{"formula": "tetragonal YCu2Ge2", "sg": "I4/mmm", "xc": "r²SCAN", "elongation ratio of the Wulff shape": 1, "particle flatness (Wulff model)": 1.366, "dominant facet family's share of the equilibrium crystal shape (ECS) area [%]": 70, "area-averaged γ of the equilibrium crystal shape (ECS) [J m-2]": 1.13, "E_form (5 nm NP) [eV atom⁻¹]": -0.395, "equilibrium morphology sphericity": 0.90}
{"formula": "cubic TaMn", "sg": "Pm-3m", "case": "(110) slab, NSP calculation", "xc": "GGA-PBEsol", "surface energy [J m-2]": 3.23}
{"formula": "cubic ordered MgTe0.25Se0.75", "sg": "P-43m", "xc": "HSE06", "total magnetic moment per atom [μ_B/atom]": 0.00}
{"formula": "GaAlO3", "sg": "Pna21", "xc": "r²SCAN", "volume [A^3/atom]": 9.6}
{"formula": "monoclinic ZrSnO4", "sg": "P2/c", "xc": "r²SCAN", "shear modulus μ [GPa]": 79, "modulus of elasticity [GPa]": 208}
{"formula": "rhombohedral Ca4CoO6", "sg": "R-3c", "case": "(11-20) slab", "xc": "r²SCAN", "H adsorption energy at an anion site [eV]": -1.55}
{"formula": "HfTa3C2", "sg": "P-3m1", "case": "(20-21) surface", "xc": "r²SCAN", "vacuum work function [eV]": 4.38}
{"formula": "orthorhombic Ta8B11", "sg": "Cmcm", "case": "(151) slab", "xc": "r²SCAN", "vacuum work function [eV]": 4.35}
{"formula": "orthorhombic AgHg2AlS4", "sg": "Pmn2_1", "xc": "HSE06", "calculated minimum direct band gap [eV]": 1.67, "calculated band gap including spin-orbit coupling [eV]": 1.66, "mass per unit volume [g/cm³]": 5.83, "energy relative to competing phases [meV atom⁻¹]": 4}
{"formula": "Be2Sn2AsP3", "sg": "C2", "case": "interstitial C", "xc": "r²SCAN, against HSE06's band edges", "donor ionisation energy (EC − ED) [eV]": 0.73, "deepest defect transition level, from the nearer of the VBM and CBM [eV]": 0.73}
{"formula": "orthorhombic SiSe2", "sg": "Ibam", "case": "N_Se", "xc": "the study of a defect in DD-RSH-CAM (with r²SCAN+rVV10's lattice and size correction)", "donor ionisation energy EC − ED calculated with DD-RSH-CAM [eV]": 2.94, "defect acceptor ionization energy EA − EV from DD-RSH-CAM [eV]": 1.27, "min(ET − EV, EC − ET) for the deepest defect level in DD-RSH-CAM [eV]": 1.27}
{"formula": "V3N2", "sg": "R-3c", "xc": "r²SCAN+rVV10", "volume [A^3/atom]": 9.7}
{"formula": "orthorhombic Ag2SnTe3", "sg": "Imm2", "xc": "r²SCAN+rVV10", "formation energy E_f of the most favorable swap defect between two different elements [eV]": 1.06}
{"formula": "monoclinic Cd2Ge2AsP3", "sg": "C2", "case": "F_i", "xc": "r²SCAN, against HSE06's band edges", "donor ionisation energy (EC − ED) [eV]": 0.88, "acceptor level position above Ev [eV]": 0.47, "deepest defect transition level, from the nearer of the VBM and CBM [eV]": 0.47}
{"formula": "tetragonal Pd5Au2Sb", "sg": "I4/mmm", "case": "(001) slab", "xc": "r²SCAN", "E_ads of CO (r2SCAN) [eV]": -1.77}
{"formula": "orthorhombic Ga2GeO5", "sg": "Pnma", "xc": "r²SCAN", "shear modulus μ [GPa]": 64, "modulus of elasticity [GPa]": 167}